crystal & symmetry & system & theory & remark & result \\
\hline
Zr3Pd4Sb4 & I-42m & - & PBEsol+DMFT & doubtful: differences from other cells or methods may come from unequal k-meshes, smearings or other settings & largest instantaneous d-shell moment m_inst 0.788 Bohr magnetons \\
Sn5Ge7 & Cm & Tl incorporated on the Sn sublattice (site 2 of 5), 1 in 10 & PBEsol+D3 & - & DOS within ~0.4 eV of E_F 0.161 states/eV per atom \\
V11W2 & R-3m & - & SG4 & - & DOS within ~0.4 eV of E_F 0.985 states/eV per atom \\
AgCd2AlO4(100) slab & I-42m & 10.1 Å film & HSE12s & doubtful: this k-mesh is coarse for a metal & conduction band minimum below the vacuum level 5.86 eV \\
Pb3S2Se & Immm & (100) surface, 4.2 Å film & HSEsol+SOC & - & ionization energy 5.27 eV \\
SrMg3SnN4 & Cm & neutral Mg vacancy (site 3 of 3), 27-atom cell, from the pure elements & r²SCAN & - & energy of formation 6.06 eV \\
In2Ga2Al3Sb7 & Imm2 & neutral Ga antisite on the In site, 28-atom cell, from the pure elements & MACE-MPA-0 (machine-learned potential) & - & energy of formation -0.09 eV \\
Cs2NaScH6(110) slab & Fm-3m & 9.4 Å film & LDA+SOC & - & ionization energy 5.05 eV \\